Simulation summary

dried amorphous SiO₂ surface with strained, exposed Si and a free OH density of 1.4 nm⁻², N atom (in C2H6N; bonded to 2 C, and to Si of the surface) of reacted Mo(NMe2)4 (split into C6H18MoN3 (on O) and C2H6N (on Si)), adsorbate coverage of 0.69 per nm² by HSE06 ΔSCF on r2SCAN+rVV10 geometries (remark: not checked against measurements; one small patch, and a learned potential made the glass; the surface is metastable, as it has a lower form; other products may be lower) → core-level N 1s binding-energy shift (relative to N bonded to 2 C and Mo in gaseous Mo(NMe2)4) 1.01 eV